compound, symmetry, system, method, remark, result
MnFeNi4Rh2, "P4mm, no. 99", -, r²SCAN, -, shear modulus G 103 GPa; elastic modulus 265 GPa
α-Mn2V2O7, -, -, r2SCAN+U, the magnetic order is undecided, magnetization M 0.91 Bohr magnetons per atom
DyRuGeSi, "P21/m, no. 11", -, r²SCAN, -, bulk modulus 130 GPa
Y3RuSi3, "C2/m, no. 12", -, r²SCAN, -, bulk modulus 103 GPa
ZrS3, "P21/m, no. 11", -, r2SCAN+rVV10, -, V/N 20.9 Å³ per atom
CsIr(SO4)2, "P-1, no. 2", -, HSE06, -, computed lowest direct bandgap 4.19 eV; computed Eg (with SOC) 4.06 eV; mass density 4.72 g/cc; E_compound − E_competing phases -26 meV/atom
Sr4ThC9, "Im-3m, no. 229", -, r²SCAN, -, shear modulus G 53 GPa; elastic modulus 135 GPa
SrAl2Ge2O8, "P-3, no. 147", -, "r2SCAN+U, at the ground state's structure", -, Ce(III) 5d level depth below EC (est.) 0.55 eV
YPtSb, F-43m, -, r2SCAN+rVV10, -, mass density 9.55 g/cc; E_compound − E_competing phases -163 meV/atom; cohesive energy per atom 5.76 eV/atom
K2Sc6Te9, "P-31m, no. 162", -, r2SCAN+rVV10, -, magnetization M 0.00 Bohr magnetons per atom
Sr3CaBi12, P4/mmm, -, r2SCAN+rVV10, -, V/N 31.2 Å³ per atom
RbB4N4, "P-6m2, no. 187", -, r²SCAN, -, V/N 19.9 Å³ per atom
TlCu2O4, "I41/a, no. 88", -, r2SCAN+U+rVV10, -, magnetization M 0.00 Bohr magnetons per atom
CaTh2N3F, R-3m, -, HSE06, -, computed lowest direct bandgap 2.64 eV; computed Eg (with SOC) 1.89 eV
La2MoO6(116), "I41/acd, no. 142", -, r²SCAN, -, E_surf 0.59 J/m²
YZr2VO8(001), "P2/c, no. 13", -, r²SCAN, -, E_surf 0.82 J/m²
Sr2Ru3O10, "P1, no. 1", -, r²SCAN, -, mass density 4.67 g/cc; cohesive energy per atom 5.07 eV/atom
Nb2CoAl3, "Pmna, no. 53", -, r²SCAN, -, magnetization M 0.00 Bohr magnetons per atom
ZrV2O4, "P3121, no. 152", -, r²SCAN, -, magnetization M 0.00 Bohr magnetons per atom
Fe5Ga2Si, "I4/mmm, no. 139", -, r²SCAN, -, formation energy -0.12 eV/atom
NaY2Se3, "P63/mmc, no. 194", -, r²SCAN, -, formation energy -1.98 eV/atom
AlVO3, R-3, -, r2SCAN+U+rVV10, the magnetic order is undecided, magnetization M 0.00 Bohr magnetons per atom
NaZr2N3, "P-3m1, no. 164", -, r²SCAN, -, computed lowest direct bandgap 2.78 eV
ReCoNi2, "Cmcm, no. 63", -, r²SCAN, -, shear modulus G 100 GPa; elastic modulus 266 GPa
Na11Zr24N36, "P-31m, no. 162", -, r²SCAN, -, formation energy -1.57 eV/atom
Zr4N, "Cmce, no. 64", -, r²SCAN, -, magnetization M 0.00 Bohr magnetons per atom
InAlSbAs, R3m, -, r2SCAN+rVV10, -, bulk modulus 59 GPa
NaLa3Tl4(110), "Im-3m, no. 229", -, RPBE, "on the LaTl side of (110), next to La and Tl", RPBE activation energy for N2 dissociation from the gas phase 0.07 eV
4H-SiC, "P63mc, no. 186", "ion: Cu, by: interstitial, directions: 1", "a search for hops corrected in HSE06 (with a learned potential, which alone relaxed some or all structures)", here with no correction for the supercell's size, HSE06-calculated migration energy Em of Cu_i along the easiest route 1.66 eV
ScRhZrRuTe2, "R3m, no. 160", -, r²SCAN, -, bulk modulus 135 GPa
In8Al8Se7S9, "P-1, no. 2", -, HSE06, -, computed VBM–CBM gap 2.17 eV
Zn6Ga10Ge9N26, "P3, no. 143", -, r²SCAN, -, formation energy -0.40 eV/atom